Calculated properties

formula	symmetry	system	theory	remark	maximum zone-center phonon frequency (no LO-TO splitting) [cm⁻¹]
ThTeF₂	Pmmn	-	r²SCAN	without LO-TO splitting	386
Pd₆InSn	Fm3̄m	-	PBEsol	without LO-TO splitting	214
CdHg4SeTe4	R3m	+4.5% biaxial strain in the (11-20) plane, other dimensions held	PBEsol	without LO-TO splitting	151
Mg2Zn3S2Te3	R3m	-	PET-MAD-S 1.6 (machine-learned potential)	without LO-TO splitting	369